Computed values

| compound | symmetry | case | functional | remark | formation enthalpy [eV] |
|---|---|---|---|---|---|
| MoSi2 | I4/mmm | neutral Mo vacancy, removed Mo referred to the pure element | RPBE on rescaled r2SCAN geometries | not checked against measurements; vacancy energies converge slowly with the cell's size in this crystal | 3.6 |